First-principles data

- Ba2AlInO5 [No. 42]: PBEsol+D3 (remark: doubtful: the cell and its end members may not have kept one structure) ΔE_mix vs. I-42m Ba2In2O5 and I-42m Ba2Al2O5 -1.650 meV/atom